First-principles data

Formula & Symmetry & System & Theory & Calculated bandgap energy [eV] \\
\hline
Hf2RuTiO8 & #65 & - & HSE06 & 1.89 \\
LaAuSO2 & #4 & -3.6% biaxial strain in the (001) plane, other dimensions held & GW (G0W0@PBE) & 2.54 \\